Calculated properties

We ran r2SCAN on orthorhombic Au3 Cd5 Sr2 (Cmc21) and found that its magnetization M is 0.0 Bohr magnetons per atom.

When orthorhombic B2 Hf1 Nb1 (Amm2) is calculated with LDA, the magnetization M is 0.0 Bohr magnetons per atom.